Relaxed structures from a DFT study of Se on P's site at the In core of the 30° Shockley partial in InP (F-43m)

They can include metastable forms and reference structures, such as a clean host or a free molecule. Learned potentials proposed many of the starting structures, and made any amorphous part.

The defect in the dipole's cell (In288P287Se, charge +2, net moment 1 μB), relaxed in r2SCAN:
576
Lattice="22.3452 -20.4671 0.9988 21.172 20.4671 -0.9253 0 0 16.707" pbc="T T T"
P 13.007 9.786 -0.402
In 27.539 7.231 -0.255
P 27.512 9.782 -0.257
In 15.436 10.624 -0.275
In 29.907 10.648 -0.343
P 15.471 13.189 -0.251
P 17.893 6.389 -0.226
P 25.139 6.379 -0.193
In 20.31 7.229 -0.19
P 20.284 9.784 -0.207
In 22.696 10.631 -0.203
P 22.7 13.186 -0.164
In 17.897 14.038 -0.174
In 25.105 14.038 -0.199
In 25.201 3.829 -0.128
P 17.97 16.598 -0.081
P 25.131 16.592 -0.116
In 20.396 17.469 -0.059
In 15.857 0.443 0.036
In 22.933 0.418 0.029
P 13.521 -0.479 0.141
In 20.699 -2.983 0.175
In 13.548 -3.033 0.294
In 27.987 -3.008 0.263
P 30.528 -7.237 0.401
P 32.989 -3.766 0.416
In 11.177 -6.563 0.483
In 32.953 -6.366 0.502
P 11.226 -4.049 0.495
P 8.738 -7.281 0.619
In 6.348 -3.005 0.738
In 35.442 -2.962 0.842
P 6.394 -0.442 0.873
In 4.062 0.47 0.993
P 42.965 -0.44 1.097
In 40.579 0.43 1.161
P 4.408 3.004 1.245
P 35.665 -0.416 1.263
In 6.861 3.831 1.306
P 6.922 6.388 1.423
In 35.971 3.922 1.509
P 9.975 -0.637 1.632
P 35.977 6.459 1.553
In 9.36 7.198 1.621
P 11.892 2.921 1.719
P 33.553 3.159 1.722
In 31.144 7.298 1.7
P 31.132 9.837 1.729
In 11.797 10.653 1.671
In 14.301 3.825 1.846
P 14.244 6.382 1.766
P 28.76 6.4 1.827
P 16.654 9.786 1.825
In 26.308 10.633 1.839
In 28.8 3.852 1.894
P 21.522 6.379 1.905
In 16.668 7.227 1.853
In 23.929 7.23 1.895
P 23.902 9.783 1.883
In 19.075 10.631 1.881
P 19.094 13.19 1.918
P 26.305 13.186 1.875
In 21.51 14.044 1.934
P 19.18 2.977 1.956
P 26.418 2.97 1.961
In 21.588 3.826 1.972
P 21.569 16.602 2.026
In 23.981 17.47 1.999
P 31.325 -0.459 2.065
P 24.163 -0.446 2.118
In 12.244 0.41 2.144
In 19.343 0.428 2.137
In 26.547 0.421 2.096
In 21.948 -16.614 2.246
P 16.945 -0.426 2.187
In 33.563 0.683 2.152
P 19.537 -17.479 2.291
P 22.009 -14.058 2.334
In 24.426 -13.21 2.342
In 21.994 -6.393 2.344
P 21.926 -3.838 2.268
In 17.101 -2.978 2.301
In 24.335 -2.997 2.281
In 17.215 -13.177 2.393
P 24.446 -10.65 2.374
P 17.205 -10.629 2.425
In 19.615 -9.787 2.376
In 26.866 -9.813 2.422
P 19.583 -7.234 2.359
P 26.856 -7.249 2.393
In 14.753 -6.4 2.447
P 14.708 -3.845 2.409
P 29.234 -3.845 2.377
In 31.654 -2.999 2.439
In 29.278 -6.413 2.472
In 9.963 -3.101 2.477
P 31.727 -10.691 2.567
In 12.376 -9.81 2.564
P 12.357 -7.264 2.608
P 34.17 -7.233 2.614
In 7.533 -6.432 2.716
In 36.606 -6.418 2.827
P 7.56 -3.883 2.776
In 7.826 0.43 2.803
P 36.668 -3.851 2.916
In 39.118 -3.015 3.013
P 2.976 -0.438 3.1
P 39.374 -0.462 3.231
In 0.591 0.438 3.159
In 37.013 0.415 3.323
P 8.136 2.929 3.379
P 37.119 2.981 3.562
In 10.593 3.722 3.748
P 10.585 6.307 3.732
In 34.78 7.285 3.66
In 32.342 4.013 3.809
P 32.347 6.528 3.794
In 13.001 7.206 3.838
P 13.008 9.782 3.779
In 29.923 10.665 3.829
In 27.546 7.249 3.919
P 27.523 9.799 3.918
In 15.433 10.63 3.904
P 15.46 13.197 3.93
P 15.525 2.971 3.972
P 30.015 2.988 3.97
In 17.95 3.818 4.03
In 25.203 3.831 4.042
P 17.887 6.375 3.954
P 25.148 6.384 3.98
In 20.304 7.224 3.989
P 20.286 9.781 3.97
In 22.699 10.635 3.975
P 22.716 13.194 4.012
In 17.887 14.037 4.008
In 25.125 14.054 3.977
In 30.09 0.427 4.141
P 22.809 2.972 4.067
P 17.949 16.597 4.108
P 25.192 16.615 4.059
In 20.373 17.463 4.123
P 27.729 -0.456 4.207
P 20.576 -0.438 4.212
In 15.659 0.426 4.239
In 22.963 0.422 4.198
P 23.134 -17.473 4.334
In 25.556 -16.612 4.34
In 18.349 -16.611 4.39
P 25.629 -14.055 4.435
In 20.807 -13.201 4.428
P 23.207 -7.242 4.439
P 18.316 -3.839 4.382
P 25.561 -3.848 4.387
In 20.716 -2.989 4.351
In 27.974 -3.003 4.438
P 13.221 -0.434 4.37
P 18.395 -14.054 4.47
In 28.054 -13.214 4.504
P 28.089 -10.651 4.522
P 20.814 -10.644 4.463
In 16.005 -9.791 4.525
In 23.229 -9.8 4.459
P 15.975 -7.243 4.519
In 18.378 -6.391 4.451
In 25.625 -6.407 4.47
In 13.476 -2.984 4.476
P 13.602 -10.646 4.619
In 30.517 -9.812 4.636
P 30.53 -7.233 4.579
P 32.988 -3.756 4.568
In 11.114 -6.354 4.67
In 32.951 -6.35 4.673
P 11.058 -3.765 4.688
P 8.733 -7.253 4.795
In 6.436 -2.997 4.906
In 35.45 -2.998 5.004
P 6.739 -0.439 4.997
In 4.295 0.428 5.135
P 42.883 -0.444 5.287
In 33.556 0.676 5.319
P 35.792 -0.463 5.407
In 40.502 0.435 5.363
P 4.447 2.982 5.412
In 6.886 3.815 5.464
P 6.933 6.378 5.587
In 35.975 3.918 5.663
P 35.979 6.456 5.735
P 33.565 3.138 5.85
In 9.365 7.199 5.79
In 11.796 10.661 5.846
P 11.841 2.887 5.927
P 14.23 6.359 5.949
In 31.132 7.314 5.9
P 31.128 9.85 5.91
In 14.273 3.794 6.036
In 28.787 3.855 6.04
P 28.753 6.405 6.002
In 16.657 7.215 6.029
P 16.65 9.777 5.999
In 26.307 10.628 6.015
P 19.188 2.976 6.13
P 26.407 2.973 6.135
In 21.596 3.825 6.148
P 21.525 6.378 6.081
In 23.932 7.226 6.069
P 23.902 9.779 6.059
In 19.072 10.625 6.056
P 19.097 13.185 6.09
P 26.299 13.179 6.057
In 21.512 14.044 6.105
P 31.434 -0.411 6.191
P 21.576 16.602 6.191
In 23.987 17.478 6.156
P 16.966 -0.435 6.285
P 24.143 -0.447 6.307
In 19.358 0.427 6.274
In 26.523 0.422 6.28
In 21.934 -16.611 6.427
P 19.52 -17.477 6.472
P 22.002 -14.055 6.512
In 24.418 -13.2 6.52
P 19.58 -7.234 6.544
In 21.991 -6.395 6.525
P 14.709 -3.854 6.536
P 21.922 -3.84 6.454
P 29.253 -3.824 6.543
In 17.1 -2.986 6.458
In 24.329 -2.998 6.46
In 17.216 -13.178 6.571
P 17.204 -10.629 6.61
P 24.446 -10.642 6.55
In 19.614 -9.788 6.557
In 26.868 -9.804 6.601
P 26.863 -7.241 6.568
In 14.759 -6.406 6.605
In 29.285 -6.395 6.646
In 31.676 -2.952 6.595
In 12.103 0.403 6.566
P 31.729 -10.691 6.741
In 12.376 -9.815 6.701
P 12.36 -7.27 6.697
P 34.164 -7.227 6.788
In 7.527 -6.447 6.905
In 9.927 -3.099 6.917
In 36.597 -6.406 7.013
P 7.529 -3.902 6.997
P 36.646 -3.839 7.114
In 39.092 -2.998 7.198
P 3.005 -0.427 7.188
In 7.682 0.447 7.231
In 0.612 0.438 7.274
P 39.283 -0.439 7.434
In 36.902 0.471 7.564
P 8.091 2.966 7.581
P 9.933 -0.627 7.743
P 37.098 3.016 7.748
In 34.767 7.296 7.838
In 10.561 3.742 7.944
P 10.576 6.322 7.911
In 32.344 3.929 7.957
P 32.355 6.471 7.955
In 12.997 7.212 8.015
P 13.007 9.788 7.954
In 29.907 10.651 8.012
P 15.555 2.976 8.146
P 29.99 3.01 8.128
P 17.895 6.389 8.129
In 27.539 7.235 8.098
P 20.285 9.784 8.148
P 27.512 9.785 8.097
In 15.435 10.629 8.078
P 15.467 13.195 8.1
In 30.139 0.47 8.217
P 22.807 2.968 8.249
In 17.966 3.838 8.201
In 25.206 3.826 8.223
P 25.14 6.377 8.161
In 20.312 7.229 8.164
In 22.698 10.63 8.152
P 22.701 13.186 8.19
In 17.894 14.041 8.178
In 25.106 14.037 8.155
P 25.131 16.591 8.239
P 17.965 16.601 8.268
In 20.392 17.471 8.292
P 20.534 -0.432 8.398
P 27.769 -0.441 8.352
In 15.858 0.443 8.392
In 22.933 0.417 8.383
P 23.141 -17.474 8.5
In 25.565 -16.614 8.499
In 20.699 -2.984 8.529
P 13.522 -0.478 8.495
In 18.339 -16.609 8.573
P 18.394 -14.053 8.649
P 25.632 -14.057 8.6
In 20.805 -13.201 8.608
P 20.818 -10.645 8.64
In 23.232 -9.799 8.638
P 23.213 -7.241 8.616
In 18.364 -6.386 8.63
In 25.629 -6.402 8.643
P 18.294 -3.831 8.562
P 25.57 -3.843 8.56
In 13.549 -3.032 8.648
In 27.982 -2.989 8.595
In 28.061 -13.227 8.67
P 28.091 -10.659 8.695
In 15.988 -9.786 8.703
P 15.956 -7.233 8.7
P 32.976 -3.752 8.741
P 13.576 -10.621 8.797
In 30.516 -9.814 8.81
P 30.528 -7.236 8.753
In 11.177 -6.562 8.838
In 32.946 -6.341 8.846
P 11.227 -4.049 8.849
P 8.738 -7.278 8.974
In 6.348 -3.006 9.092
In 35.421 -2.942 9.195
P 6.394 -0.443 9.226
In 4.061 0.469 9.346
P 42.947 -0.436 9.442
In 40.555 0.43 9.501
P 35.629 -0.401 9.607
P 4.409 3.004 9.599
In 6.861 3.832 9.66
P 6.922 6.389 9.777
In 35.939 3.903 9.862
P 35.973 6.447 9.906
P 9.976 -0.637 9.986
P 33.526 3.144 10.031
In 9.36 7.2 9.974
In 11.795 10.662 10.024
P 11.893 2.922 10.073
P 14.245 6.383 10.12
In 31.146 7.3 10.054
P 31.133 9.84 10.083
In 14.302 3.826 10.2
In 28.806 3.857 10.232
P 28.761 6.405 10.18
In 16.668 7.229 10.206
In 23.932 7.229 10.249
P 16.654 9.788 10.177
P 23.904 9.782 10.238
In 19.074 10.633 10.233
In 26.31 10.632 10.195
P 26.306 13.185 10.23
P 31.273 -0.471 10.311
P 19.182 2.977 10.311
P 26.424 2.972 10.316
In 21.591 3.825 10.327
P 21.524 6.378 10.26
P 19.093 13.193 10.27
In 21.508 14.046 10.287
In 26.555 0.42 10.43
P 21.566 16.604 10.377
In 23.979 17.47 10.351
P 16.948 -0.425 10.542
P 24.169 -0.445 10.472
In 12.244 0.411 10.498
In 19.346 0.429 10.493
P 19.526 -17.481 10.643
In 21.939 -16.617 10.599
P 21.927 -3.837 10.622
In 24.337 -2.996 10.631
In 33.507 0.667 10.569
P 22.005 -14.06 10.687
In 17.208 -13.182 10.747
In 24.423 -13.212 10.695
P 24.444 -10.652 10.727
In 19.613 -9.789 10.729
P 26.853 -7.252 10.744
P 19.583 -7.235 10.713
In 21.994 -6.393 10.696
P 29.224 -3.85 10.714
In 17.102 -2.978 10.655
P 17.204 -10.632 10.778
In 26.864 -9.814 10.774
In 14.754 -6.399 10.801
In 29.273 -6.415 10.82
P 14.709 -3.844 10.763
In 9.963 -3.101 10.831
In 31.636 -2.982 10.759
P 31.727 -10.688 10.92
In 12.377 -9.809 10.918
P 12.358 -7.263 10.962
P 34.167 -7.223 10.959
In 7.534 -6.433 11.071
P 7.56 -3.884 11.131
In 36.603 -6.408 11.179
In 7.825 0.43 11.157
P 36.661 -3.843 11.264
In 39.113 -3.012 11.365
P 2.968 -0.437 11.45
In 0.581 0.437 11.505
P 39.376 -0.462 11.581
In 36.999 0.38 11.681
P 8.136 2.929 11.732
P 37.099 2.962 11.914
In 34.783 7.287 12.011
In 10.593 3.723 12.101
P 10.585 6.308 12.085
P 32.352 6.53 12.146
P 13.007 9.785 12.13
In 32.397 4.013 12.156
In 13.001 7.209 12.191
In 29.927 10.661 12.186
In 30.053 0.48 12.319
P 15.525 2.971 12.325
P 30.04 3.023 12.319
P 17.887 6.376 12.306
P 25.151 6.384 12.336
In 20.304 7.225 12.341
In 27.551 7.245 12.275
P 20.286 9.783 12.323
P 27.525 9.796 12.274
In 15.433 10.632 12.256
In 22.699 10.636 12.328
P 15.458 13.198 12.279
In 25.124 14.055 12.331
P 22.814 2.972 12.423
In 17.95 3.819 12.382
In 25.208 3.832 12.393
P 22.715 13.195 12.364
In 17.886 14.039 12.361
P 25.19 16.615 12.412
P 17.947 16.598 12.46
In 20.371 17.464 12.475
P 27.733 -0.455 12.565
P 20.584 -0.436 12.568
In 15.659 0.427 12.592
In 22.973 0.423 12.554
P 23.13 -17.473 12.685
In 18.325 -16.62 12.742
In 25.553 -16.612 12.693
P 18.319 -3.837 12.737
P 25.566 -3.846 12.741
In 20.718 -2.987 12.705
P 13.221 -0.434 12.724
P 18.391 -14.061 12.822
P 25.629 -14.055 12.788
In 20.802 -13.204 12.781
P 20.814 -10.646 12.816
In 23.229 -9.8 12.812
P 23.208 -7.241 12.793
In 18.379 -6.39 12.804
In 25.625 -6.406 12.82
In 13.476 -2.984 12.83
In 27.981 -3.005 12.772
In 28.054 -13.213 12.856
P 28.091 -10.649 12.874
In 16.007 -9.79 12.878
P 15.977 -7.241 12.872
P 30.533 -7.227 12.928
P 32.997 -3.73 12.903
P 13.606 -10.644 12.973
In 30.518 -9.808 12.988
In 11.114 -6.355 13.024
In 32.955 -6.336 13.017
P 11.058 -3.765 13.042
P 8.734 -7.256 13.15
In 6.434 -2.997 13.26
P 6.735 -0.438 13.349
In 35.474 -2.983 13.367
In 33.697 0.722 13.353
In 4.291 0.429 13.486
P 42.884 -0.443 13.639
In 40.502 0.434 13.715
P 35.858 -0.48 13.825
P 4.445 2.983 13.763
In 6.885 3.815 13.817
P 6.933 6.378 13.94
In 35.967 3.915 14.02
P 35.982 6.455 14.087
In 9.364 7.199 14.143
P 33.572 3.109 14.219
In 11.796 10.662 14.197
P 11.841 2.887 14.28
P 14.23 6.359 14.301
In 31.143 7.301 14.257
P 31.131 9.84 14.268
In 14.272 3.794 14.388
In 28.795 3.846 14.395
P 21.524 6.379 14.434
P 28.76 6.397 14.36
In 16.656 7.215 14.381
In 23.931 7.227 14.422
P 16.65 9.777 14.35
P 23.901 9.78 14.413
In 19.071 10.625 14.409
In 26.307 10.627 14.369
P 19.096 13.185 14.442
P 26.299 13.179 14.411
P 19.188 2.977 14.483
P 26.413 2.977 14.493
In 21.595 3.826 14.5
In 21.511 14.044 14.458
P 21.575 16.603 14.543
In 23.986 17.479 14.509
P 16.967 -0.435 14.637
Se 31.46 -0.388 14.557
In 19.359 0.428 14.626
In 26.538 0.432 14.638
P 24.159 -0.445 14.666
P 19.515 -17.477 14.82
In 21.929 -16.612 14.778
P 21.926 -3.837 14.808
In 17.101 -2.986 14.811
In 24.335 -2.996 14.814
P 22.002 -14.055 14.864
In 17.217 -13.179 14.923
In 24.418 -13.2 14.873
P 24.446 -10.641 14.903
In 19.615 -9.787 14.91
P 19.582 -7.233 14.898
P 26.862 -7.24 14.922
In 21.993 -6.393 14.878
P 14.71 -3.854 14.889
P 29.244 -3.825 14.898
In 12.102 0.403 14.919
P 17.206 -10.629 14.963
In 26.868 -9.805 14.954
In 14.759 -6.407 14.958
In 29.284 -6.406 14.998
In 31.691 -3.086 14.971
P 31.729 -10.689 15.094
In 12.376 -9.816 15.053
P 12.36 -7.271 15.051
P 34.164 -7.223 15.136
In 7.527 -6.448 15.258
In 9.927 -3.1 15.27
In 36.602 -6.416 15.368
P 7.528 -3.903 15.35
P 36.658 -3.852 15.471
P 3.005 -0.426 15.541
In 39.101 -2.996 15.555
In 0.613 0.438 15.627
In 7.68 0.447 15.583
P 39.319 -0.442 15.808
In 36.948 0.478 15.928
P 8.091 2.965 15.934
P 9.931 -0.627 16.095
P 37.109 3.022 16.103
In 34.769 7.296 16.186
In 10.561 3.742 16.297
In 32.376 3.907 16.316
P 10.575 6.321 16.263
P 32.362 6.452 16.319
In 12.996 7.211 16.367
P 15.554 2.976 16.498
P 30.007 3.012 16.494
P 22.805 2.969 16.601
In 17.965 3.838 16.553
P 27.766 -0.458 16.724
In 30.103 0.495 16.732
P 23.14 -17.473 16.85
P 20.534 -0.432 16.75
In 18.349 -16.606 16.928
In 25.565 -16.614 16.851
P 18.294 -3.83 16.915
P 25.572 -3.844 16.916
P 18.398 -14.051 17.002
P 25.632 -14.057 16.953
In 20.809 -13.199 16.961
In 28.061 -13.227 17.023
P 28.09 -10.659 17.049
P 20.82 -10.643 16.993
In 23.234 -9.798 16.992
P 23.214 -7.24 16.97
In 18.364 -6.386 16.983
In 25.63 -6.404 17
In 15.989 -9.787 17.055
P 15.955 -7.233 17.053
P 13.576 -10.622 17.15
In 30.516 -9.817 17.164
